DFT results

| crystal | symmetry | functional | result | observed |
|---|---|---|---|---|
| Lu5YCu4 | P4mm | r2SCAN | volumetric mass density 9.42 g cm⁻³; energy above the convex hull of competing phases 34 meV/atom; E_coh per atom 4.32 eV per atom; density of states at the Fermi energy 0.69 per eV per atom | - |
| Cl3 Cs1 Li2 | Imm2, #44 | r2SCAN | volume per atom 25.4 Å3/atom | - |
| defect chalcopyrite HgGa2S4 | - | r2SCAN | volumetric mass density 4.85 g cm⁻³; energy above the convex hull of competing phases -28 meV/atom; E_coh per atom 3.24 eV per atom | density = 5 g/cm³ (defect chalcopyrite) |
| Cs2Sn2S5 | C2/c | r²SCAN+rVV10 with independent particles and HSE06's gap | α(589 nm) 0.00 per μm | - |